Calculated properties

Formula; Symmetry; Case; Functional; Remark; Result
Hf3Ti2Al3 intermetallic; #193; (10-10) facet; the study of adsorption in HSE06+D4 (starting from r²SCAN's structures); -; adsorption energy ΔE_N calculated with HSE06+D4 -3.51 eV
B2 NiGa(110); -; slab: large; the study of adsorption in HSE06+D4 (starting from r²SCAN's structures); -; "adsorption energy ΔE_N calculated with HSE06+D4 0.93 eV; adsorption energy ΔE_O calculated with HSE06+D4 0.74 eV; E_ads(N) − E_ads(O) (HSE06+D4) 0.194 eV"
zinc gallium tin antimonide (ZnGaSnSb3); #44; (001) facet; the study of adsorption in HSE06+D4 (starting from r²SCAN's structures); at this coverage; adsorption energy ΔE_N calculated with HSE06+D4 1.72 eV
Nb5In2; C2/m; (31-1) surface; the study of adsorption in HSE06+D4 (starting from r²SCAN's structures); -; adsorption energy ΔE_N calculated with HSE06+D4 -2.80 eV